r²SCAN gives NbPt$_3$ in Pm$\bar{3}$m ([001] axis strained uniaxially by +0.75%) a density of 17.91 g/cc, an average nearest-neighbor distance of 2.802 Å, a minimum distance from Nb to its nearest neighbors of 2.802 Å, a d$_{max}$ from Nb to its first coordination shell of 2.817 Å and an average Poisson strain of -0.279 %.

PBEsol gives In$_3$Nb$_5$ in Cmmm a density of 9.026 g/cc, an average nearest-neighbor distance of 2.887 Å, a cell length a of 8.910 Å, a b lattice parameter of 8.931 Å, a c-axis length of 3.741 Å and a ⟨d$_{NN}$⟩ (Nb site, 12-fold coordination) of 2.987 Å.

r²SCAN predicts that Al$_2$CoNi$_5$ in I4/mmm has a density of 7.626 g/cc, an average nearest-neighbor distance of 2.491 Å, a cell length a of 5.044 Å, a c-axis length of 6.957 Å and a ⟨d$_{NN}$⟩ (Co site, 12-fold coordination) of 2.501 Å.

PBEsol predicts that Pd$_3$RuTe$_6$ in Cm has a density of 8.546 g/cc, an average nearest-neighbor distance of 2.653 Å, a cell length a of 6.968 Å, a b lattice parameter of 4.020 Å, a c-axis length of 16.62 Å and a lattice angle β of the conventional cell of 98.17 °.

PBEsol predicts that NiPt$_6$Rh$_4$Ru in P$\bar{1}$ has a density of 17.17 g/cc, an average nearest-neighbor distance of 2.637 Å, a cell length a of 4.685 Å, a b lattice parameter of 5.396 Å, a c-axis length of 7.189 Å and a ⟨d$_{NN}$⟩ (Pt site, 12-fold coordination) of 2.735 Å.

r²SCAN predicts that CsRb3Rh2Sb4 in Amm2 has a density of 4.991 g/cc, an average nearest-neighbor distance of 3.044 Å, a cell length a of 6.218 Å, a b lattice parameter of 7.561 Å, a c-axis length of 15.32 Å and a ⟨d$_{NN}$⟩ (Rh site, 4-fold coordination) of 2.638 Å.

r²SCAN gives In4GaP5 in R-3m a density of 5.698 g/cc, an average nearest-neighbor distance of 2.695 Å, a cell length a of 3.830 Å, a c-axis length of 47.08 Å and a ⟨d$_{NN}$⟩ (P site, 6-fold coordination) of 2.712 Å.

PBEsol gives CsF$_6$GeNa in P312 a density of 3.351 g/cc, an average nearest-neighbor distance of 2.003 Å, a cell length a of 5.670 Å, a c-axis length of 6.097 Å and a ⟨d$_{NN}$⟩ (Na site, 6-fold coordination) of 2.314 Å.

r²SCAN gives TaTiW$_2$ in Fm$\bar{3}$m a density of 15.07 g/cc, an average nearest-neighbor distance of 2.774 Å, a cell length a of 6.406 Å and a ⟨d$_{NN}$⟩ (Ti site, 8-fold coordination) of 2.774 Å.

PBEsol predicts that IrPtNiGa in P4/nmm has a density of 16.05 g/cc, an average nearest-neighbor distance of 2.603 Å, a cell length a of 3.899 Å, a c-axis length of 7.019 Å and a ⟨d$_{NN}$⟩ (Ir site, 12-fold coordination) of 2.652 Å.

r²SCAN predicts that Si$_2$TaTi in R$\bar{3}$m has a density of 7.101 g/cc, an average nearest-neighbor distance of 2.546 Å, a cell length a of 3.605 Å, a c-axis length of 17.77 Å and a ⟨d$_{NN}$⟩ (Ti site, 6-fold coordination) of 2.539 Å.

r²SCAN predicts that ordered SrZr$_{0.5}$Hf$_{0.5}$O$_3$ in Fm$\bar{3}$m has a density of 6.363 g/cc, an average nearest-neighbor distance of 2.233 Å, a cell length a of 8.265 Å and a ⟨d$_{NN}$⟩ (Hf site, 6-fold coordination) of 2.059 Å.

r²SCAN gives AgV$_3$ in Pm$\bar{3}$m a density of 7.564 g/cc, an average nearest-neighbor distance of 2.725 Å, a cell length a of 3.854 Å and a ⟨d$_{NN}$⟩ (Ag site, 12-fold coordination) of 2.725 Å.

PBEsol predicts that Ba$_2$CaSb$_2$ in P$\bar{3}$m1 has a density of 4.708 g/cc, an average nearest-neighbor distance of 3.375 Å, a cell length a of 5.616 Å, a c-axis length of 7.209 Å and a ⟨d$_{NN}$⟩ (Ca site, 12-fold coordination) of 3.719 Å.

r²SCAN gives AsMnMo in P$\bar{4}$3m ([110] axis strained uniaxially by +1.5%) a density of 8.110 g/cc, an average nearest-neighbor distance of 2.431 Å, a minimum distance from Mn to its nearest neighbors of 2.364 Å, a d$_{max}$ from Mn to its first coordination shell of 2.555 Å and an average Poisson strain of -0.483 %.

PBEsol gives KO$_2$V in C2/m a density of 4.303 g/cc, an average nearest-neighbor distance of 2.168 Å, a cell length a of 5.269 Å, a b lattice parameter of 2.980 Å, a c-axis length of 6.252 Å and a lattice angle β of the conventional cell of 106.3 °.

r2SCAN+D3(BJ) predicts that MgSbSe3 in R-3 has a density of 4.820 g/cc, an average nearest-neighbor distance of 2.546 Å, a cell length a of 6.675 Å, a c-axis length of 20.52 Å and a ⟨d$_{NN}$⟩ (Sb site, 4-fold coordination) of 2.554 Å.

r²SCAN gives SnSi2O6 in C222 a density of 3.091 g/cc, an average nearest-neighbor distance of 1.646 Å, a cell length a of 5.188 Å, a b lattice parameter of 9.554 Å, a c-axis length of 5.870 Å and a ⟨d$_{NN}$⟩ (Sn site, 4-fold coordination) of 1.923 Å.

r²SCAN predicts that BeHg$_4$S$_5$ in R3m has a density of 6.826 g/cc, an average nearest-neighbor distance of 2.395 Å, a cell length a of 4.017 Å, a c-axis length of 50.74 Å and a ⟨d$_{NN}$⟩ (Hg site, 4-fold coordination) of 2.543 Å.

HSE06 gives HgPb$_4$S$_3$Se$_2$ in I4/mmm a density of 7.768 g/cc, an average nearest-neighbor distance of 2.716 Å, a cell length a of 4.307 Å, a c-axis length of 29.58 Å and a ⟨d$_{NN}$⟩ (Hg site, 2-fold coordination) of 2.519 Å.

PBEsol gives Fe$_3$GaMn$_2$S$_8$ in R$\bar{3}$m a density of 4.545 g/cc, an average nearest-neighbor distance of 2.263 Å, a cell length a of 6.711 Å, a c-axis length of 16.96 Å and a ⟨d$_{NN}$⟩ (Fe site, 6-fold coordination) of 2.250 Å.

HSE06 gives CdPb$_4$S$_2$Se$_3$ in R$\bar{3}$m a density of 7.673 g/cc, an average nearest-neighbor distance of 2.960 Å, a cell length a of 4.239 Å, a c-axis length of 51.83 Å and a ⟨d$_{NN}$⟩ (Cd site, 6-fold coordination) of 2.882 Å.

r²SCAN gives Mg$_2$MoN$_3$ in C2/c a density of 4.395 g/cc, an average nearest-neighbor distance of 1.976 Å, a cell length a of 9.536 Å, a b lattice parameter of 6.142 Å, a c-axis length of 5.440 Å and a lattice angle β of the conventional cell of 117.7 °.

PBEsol gives Heusler Co$_2$GaMn in Fm$\bar{3}$m ((001) biaxial strain, ε = +3.6%) a density of 8.727 g/cc, an average nearest-neighbor distance of 2.469 Å, a minimum distance from Mn to its nearest neighbors of 2.469 Å, a d$_{max}$ from Mn to its first coordination shell of 2.469 Å and a lattice strain perpendicular to the (001) planes of -3.945 %.

r²SCAN predicts that PbRe$_3$ in P4mm has a density of 17.66 g/cc, an average nearest-neighbor distance of 2.588 Å, a cell length a of 4.114 Å, a c-axis length of 4.256 Å and a ⟨d$_{NN}$⟩ (Re site, 12-fold coordination) of 2.975 Å.

r2SCAN+D3(BJ) predicts that Cu2Te in P21/c has a density of 8.177 g/cc, an average nearest-neighbor distance of 2.570 Å, a cell length a of 7.179 Å, a b lattice parameter of 4.146 Å, a c-axis length of 8.109 Å and a lattice angle β of the conventional cell of 121.0 °. Experiment gives Cu2Te (hexagonal, P6/mmm) a density of 7.27 g/cm³.

r²SCAN gives FeMg$_4$Ni$_4$Ru$_3$Ta$_4$ in P$\bar{4}$3m a density of 10.28 g/cc, an average nearest-neighbor distance of 2.630 Å, a cell length a of 6.114 Å and a ⟨d$_{NN}$⟩ (Ta site, 14-fold coordination) of 2.823 Å.

PBEsol predicts that Zr8Ag4Zn3Hg in Immm has a density of 8.624 g/cc, an average nearest-neighbor distance of 2.941 Å, a cell length a of 6.006 Å, a b lattice parameter of 8.372 Å, a c-axis length of 11.93 Å and a ⟨d$_{NN}$⟩ (Ag site, 12-fold coordination) of 2.982 Å.

PBEsol gives MnMo$_2$Zr in F$\bar{4}$3m a density of 9.185 g/cc, an average nearest-neighbor distance of 2.708 Å, a cell length a of 6.253 Å and a ⟨d$_{NN}$⟩ (Zr site, 8-fold coordination) of 2.708 Å.

r²SCAN predicts that Mg2Ge3ZnS6 in P2/m has a density of 3.960 g/cc, an average nearest-neighbor distance of 2.623 Å, a cell length a of 6.452 Å, a b lattice parameter of 3.730 Å, a c-axis length of 9.135 Å and a lattice angle β of the conventional cell of 90.08 °.

r²SCAN predicts that CuTe$_2$V in P2$_1$/m has a density of 6.661 g/cc, an average nearest-neighbor distance of 2.618 Å, a cell length a of 6.804 Å, a b lattice parameter of 4.039 Å, a c-axis length of 7.078 Å and a lattice angle β of the conventional cell of 108.6 °.

PBEsol gives KO$_6$Ru$_2$Sc in P4/mmm a density of 5.600 g/cc, an average nearest-neighbor distance of 2.059 Å, a cell length a of 3.908 Å, a c-axis length of 7.421 Å and a ⟨d$_{NN}$⟩ (Sc site, 12-fold coordination) of 2.560 Å.